DFT results

HSE12s gives MgZnY4Sc2N2 in I4/mmm (remark: doubtful: the cell and its end members may not have kept one structure) a ΔH_mix relative to MgY2ScN (P4/mmm) and ZnY2ScN (P4/mmm) of 7.786 meV atom⁻¹.